First-principles data

reaction Al(N(CH3)2)2(Cp)* → Al(N(CH3)2)2* + (Cp)* on Al-terminated Al3Ta(110) / harmonic transition-state theory on optB88-vdW//rev-vdW-DF2 (remark: the same calculation in rev-vdW-DF2 missed its lab check on barriers; the barrier may be too low, as DFT didn't follow the whole path) / log₁₀ of the forward rate constant k_f (s⁻¹) at 200 °C: 2.0 / log₁₀ of the forward rate constant k_f (s⁻¹) at 300 °C: 4.0 / log₁₀ of the forward rate constant k_f (s⁻¹) at 400 °C: 5.3 / base-10 logarithm of the per-site reverse rate constant in s⁻¹ at 300 °C and unit coverages: 3.1 / log10 of the reactive sticking coefficient at 300 °C: 0.0
the reaction CH2NH2* → CH2NH* + H* on Si-terminated tetragonal MoSi2(112) / r²SCAN+rVV10//rev-vdW-DF2 (remark: the same calculation in rev-vdW-DF2 missed its lab check; the surface itself rearranges) / activation barrier relative to the adsorbed reactant: 1.05 eV
Al7BN8 in Cm, interstitial Zn, an ordered alloy / DD-RSH-CAM / shortest Zn–N separation, defect charge +2: 1.93 angstrom / shortest Zn–B separation, defect charge 0: 1.93 angstrom
ZrMoSi in Pnma, orthorhombic, r2SCAN-relaxed structure, b < a < c / r²SCAN + Boltzmann transport with a constant mean free path (remark: this method missed its lab check; the bands' parts of the mean Hall coefficient nearly cancel, so unequal scattering could change even its sign) / effective carrier density derived from the magnitude of the averaged Hall coefficient at 295 K: 6.13 ×10²² cm⁻³ / Hall mobility μ_H at 295 K per nanometer of mean free path: 0.473 cm2/V·s
H-adsorbed a-InGaZnO₄ (surface density 15.5 H nm⁻², no preadsorbed species), periodic surface cell, 1.16 nm² in area / r²SCAN+rVV10 (remark: a rebuilt layer, which a real surface needn't reach; electrons probably enter the slab's conduction band, so it's sensitive to the cell and method; one patch of a glass that a learned potential made) / N_broken (back bonds, per cell): 17
alpha-quartz SiO2 in P3221, Sc on Si's site, net spin 2 μB at charge +1 and 1 μB at charge 0, in a metastable form at charge +1 / r²SCAN + one-dimensional multiphonon theory with HSE06 coupling (remark: the same atoms are lower as another defect; one charge would lose its carrier to a band; such values missed their lab check badly, and real capture can be far faster) / direct multiphonon hole capture cross-section at 300 K, charge state 0: 2.6e-18 cm²
the gas-phase dissociation WH2Cl4 → WH2Cl3 + Cl / r²SCAN-D4//ωB97X-D3(BJ) (remark: not checked against measurements; a structure keeps a stray imaginary mode) / bond cleavage energy at 0 K: 2.91 eV
amorphous phase of In-Ga-Zn-O with 4:2:3 cation stoichiometry, hydroxyl's H at interstitial H (charge +1) / LAK on r²SCAN geometries (remark: such values missed their lab check, which had only other elements; a learned potential made the glass; some sites aren't minima in HSE06; some sites include a lasting rearrangement of the glass) / arithmetic mean of the ²H C_Q magnitudes at 23 sites: 0.227 MHz / minimum magnitude of the ²H quadrupolar coupling constant C_Q over 23 sites: 0.130 MHz / maximum magnitude of the ²H quadrupolar coupling constant C_Q over 23 sites: 0.301 MHz / 1σ width of the distribution of ²H quadrupolar coupling (C_Q) magnitudes over 23 sites: 0.050 MHz / magnitude of the ²H NQCC C_Q, 6-site average for O–H groups bound through O to 2 In and 1 Zn: 0.205 MHz / size of the quadrupole coupling C_Q of ²H (mean over the 3 sites where its O is bonded to 3 In): 0.252 MHz
HF-facilitated reaction of water with Si(OH)F₂-F that breaks the Si–F bond in aqueous solution, associative attack at 1 molar etchant, with 3 more water molecules included explicitly / r²SCAN-D4/SMD//B3LYP-D4 (remark: this method missed its lab check; the change with temperature is unreliable) / log₁₀(k_TST/s⁻¹) per bond (80 °C, [etchant] = 1 M): 4.3
wurtzite Al0.67Sc0.33N with Be on 2.08% of the cation sites and O on 2.08% of the anion sites, stress-free, one quasi-random Al31Sc16BeN47O cell / r²SCAN+rVV10 (remark: not checked against measurements) / unit-cell dimension a: 3.260 angstrom / lattice constant c: 4.984 angstrom
pristine W(110), reaction [C2H5O]* + MoCl5 → Cl* + [C2H5O]MoCl4* at a full inhibitor layer of ethanol (bound by EtOH → C2H5O* + ½ H2; 6.7 per nm²), less one molecule per cell,, 1.48 nm² of surface per supercell / optB88-vdW//r²SCAN+rVV10 (remark: not checked against measurements; from a constrained structure, not a true saddle; the reference layer relaxed to a lower form; the top may be a constrained point on the way into the layer) / TS energy relative to separated reactants: -0.94 eV
bare Ru(0001), reaction Hf(NMe2)4 → C8H23HfN4* + H* (by C-H scission; Hf(NMe2)4 = tetrakis(dimethylamido)hafnium) at a full inhibitor layer of aniline (bound by aniline → C6H6N* + ½ H2; 1.9 per nm²), 1.57 nm² cell, gas at 10 Pa / transition-state theory on rev-vdW-DF2//r²SCAN+rVV10 (remark: not checked against measurements; assumes that the H is carried off; with estimated vibrations) / log10 of the site-normalised net rate (s⁻¹) at 150 °C, parallel reactions not considered: 0.5 / log10 of the site-normalised net rate (s⁻¹) at 250 °C, parallel reactions not considered: -0.9 / log10 of the site-normalised net rate (s⁻¹) at 350 °C, parallel reactions not considered: -1.8
the gas-phase reaction SnMe4 + NH3 → SnMe3(NH2) + CH4 / transition-state theory on ωB97M(2)//PBE0-D3(BJ) (remark: not checked against measurements; the barrier from the reactants' complex may be much higher) / log10 of the pseudo-first-order rate constant in s⁻¹ at 100 Pa of co-reactant and 200 °C: -16.5 / log10 of the pseudo-first-order rate constant in s⁻¹ at 100 Pa of co-reactant and 300 °C: -13.0 / log10 of the pseudo-first-order rate constant in s⁻¹ at 100 Pa of co-reactant and 400 °C: -10.5
tungstenite (WS₂) in P6₃/mmc, hexagonal, Ta interstitial defect (Taᵢ) / HSE06 (remark: a lower state may be missing; spin-orbit coupling matters here, and is left out; less sure for a partly filled d or f shell; a charge may not be stable; this method missed its lab check) / charge-state transition level (0/1-) referenced to the VBM: 1.52 eV / charge-state transition level (0/1-) under the CBM: 0.07 eV
decomposition CH₃C(CH₃)O* → CH₃CCH₃* + O* over Al-terminated γ-TiAl(110) / optB88-vdW//rev-vdW-DF2 (remark: not checked against measurements) / ΔE of reaction with adsorbates at infinite separation: -0.91 eV
the gas-phase dissociative ionization e⁻ + BH2(NCO) → BH(NCO)⁺ + H + 2 e⁻ / CCSD(T)//ωB97X-D3(BJ) (remark: not checked against measurements) / thermodynamic threshold energy at 0 K: 11.32 eV
C54 TiSi₂ in Fddd, orthorhombic, He interstitial defect (Heᵢ), lowest-energy structure on the migration pathway / RPBE (remark: a rival form or path lies close; not checked against measurements) / relaxation volume: 11.9 Å³
tantalum-doped, titanium-deficient rutile TiO₂ (4 Ta_Ti and 1 Ti vacancy per 12-formula-unit supercell), lowest-energy arrangement identified, zero stress, space group P1, ideal rutile cell setting with a ≤ b / PBEsol (remark: the same calculation in PBEsol on the r2SCAN+rVV10 structure missed its lab check; the rutile cell can't hold a distortion that may lower it) / electronic contribution to the permittivity along a: 6.44 / high-frequency relative permittivity ε_∞ in the b direction: 6.46 / high-frequency relative permittivity parallel to the c axis: 6.86
single Bi atom on freestanding 1H-phase MoSe₂ monolayer with two Se vacancies on opposite faces at nearest sites / HSE06+rVV10 on r²SCAN+rVV10 geometries (remark: not checked against measurements) / barrier to cross the sheet from its landing position: 2.03 eV
amorphous phase of In-Ga-Zn-O with 2:2:1 cation stoichiometry, O atom (bonded to 3 In at 2.02 to 2.10 Å), sample 4, generated by quenching, no defect introduced / HSE06 on r²SCAN geometries (remark: such values missed their lab check; a learned potential made the glass) / ¹⁷O quadrupole coupling C_Q (eQV_zz/h): 4.53 MHz
Gd-doped polar orthorhombic ZrO₂ (Pca2₁) with Gd on 6.25% of cation sites and charge-compensating vacancies on 1.56% of O sites, (001) epitaxial film, biaxial strain of +1%, alloy modelled by one Zr₃₀Gd₂O₆₃ SQS, spatially uniform switching via a tetragonal structure / r²SCAN+rVV10 (remark: 4f levels left out) / V/N_cation at the transition state: 34.92 Å³ / theoretical band gap (at the transition state): 4.2 eV
MoO₂I₂/H₂ process for Mo, MoO₂I₂(g) + 3 H₂(g) → Mo(s) + 2 H₂O(g) + 2 HI(g) / optB88-vdW//rev-vdW-DF2 (remark: this method missed its lab check, putting depositions too far uphill) / reaction energy (electronic): 0.91 eV / reaction Gibbs energy at 200 °C with all gaseous species at partial pressures of 1 bar: 1.07 eV / reaction Gibbs energy at 300 °C with all gaseous species at partial pressures of 1 bar: 1.04 eV / reaction Gibbs energy at 400 °C with all gaseous species at partial pressures of 1 bar: 1.01 eV
4H-SiC in P63mc, Co on Si's site, on the 2b site with 4 C neighbours at a mean 1.89 Å, in the growth that favours it most, with chemical potentials relative to the elements of -0.4 eV for Co and -0.59 eV for Si / r²SCAN with HSE06 band edges (remark: not checked against measurements) / E_form at the VBM (q = +1): 2.57 eV / E_form at the VBM (q = 0): 3.88 eV / E_form at the VBM (q = -1): 5.60 eV / E_form at the VBM (q = -2): 7.81 eV / ΔH_f (E_F = E_VBM + E_g/2): 3.88 eV
amorphous phase of In-Ga-Zn-O with 10:1:1 cation stoichiometry, In atom (with a share of the trapped electrons; neighbours O at 2.12, 2.14, 2.15, 2.21 and 2.25 Å; nearest metal Zn at 3.18 Å; 2.26 Å from the defect) at an O vacancy (charge 0; the missing O was bonded to 4 In; nearest metals In at 1.7 Å, In at 2.3 Å, In at 2.6 Å, In at 2.7 Å and Ga at 3.4 Å) / LAK ΔSCF on r²SCAN geometries (remark: not checked against measurements; a learned potential made the glass; it may ionize in a larger cell) / In 3d BE shift vs. mean In BE of the defect-free film: -0.45 eV
Nb in Im3̄m, cubic, P substitutional (PNb) / RPBE + defect scattering theory / dilute-limit defect resistivity per at.%: 5.12 μΩ cm per at.%
baddeleyite-type HfO₂, Au interstitial defect (Auᵢ), charge 0, spin 1/2, about C1 symmetry, nucleus: Hf with 7 O at 2.03 to 2.29 Å, 4.39 Å from the atom with the most spin / r²SCAN on HSE06 geometries (remark: this charge is never the stable one) / local spin population from Voronoi analysis: 0.013 electrons
hydroxylated m-ZrO₂(1̄11) at a bridging OH coverage of 4.5 nm⁻², O atom (in Cl2HHfO; bonded to H and Hf, and to Zr of the surface) of the adsorbed product of the step O-HfCl3* + H2O → O-HfCl2(OH)* + HCl (earlier: HfCl4 binds at O-H and loses Cl as HCl), 0.75 nm⁻² coverage / HSE06 ΔSCF on r²SCAN+rVV10 geometries (remark: not checked against measurements; the product may have lower forms) / O 1s CLS relative to O coordinated to 2 H in an isolated H₂O molecule: -3.95 eV
Al(OiPr)3 adsorbed on bare Cu(111), coverage 0.67 per nm², intact / vdW-DF2 (remark: the same calculation in r2SCAN+rVV10 missed its lab check; counts from the monomer, though the vapour can be largely dimers) / adsorption energy E_ads (negative = exothermic): -1.13 eV
wurtzite AlN with 25% La on the cation sublattice, the La atoms occupying only every other basal plane, Al₃₆La₁₂N₄₈ supercell, zero stress / r²SCAN+rVV10 / ε_⊥(0) relative to c at fixed strain: 13.55 / static relative permittivity ε_r along c at constant strain: 12.66
Mg₅Hg₃ in P6₃/mcm, hexagonal, r2SCAN-optimized geometry / r²SCAN + spin-orbit coupling / mean Fermi velocity v_F: 8.93 ×10⁵ m/s
polar orthorhombic (Pca21) HfO₂ with Ce on 6.25% of the cation sites, (111) epitaxial film, biaxial strain of +3%, alloy modelled by one Hf₃₀Ce₂O₆₄ SQS, spatially uniform switching via a tetragonal structure / PBEsol (remark: the same calculation in r2SCAN+rVV10 missed its lab check; the tetragonal structure is distorted; real films switch at far lower fields) / theoretical intrinsic coercivity from the steepest slope of the polarization-reversal path, forward: 6.7 MV/cm / theoretical intrinsic coercivity from the steepest slope of the polarization-reversal path, backward: 23.6 MV/cm
bare, unpassivated (100) MgO, F atom (bonded to W, and to Mg of the surface; one of 4 alike) of intact adsorbed WF6, 0.71 nm⁻² coverage / PBEsol ΔSCF on r²SCAN+rVV10 geometries (remark: its lab check passed, but had no case like this; a bond of the surface opens; less sure, as electrons probably drifted into a level that the hole pulls down) / F 1s XPS binding energy referred to the vacuum level of the surface before adsorption and calibrated to a single measured peak: 690.47 eV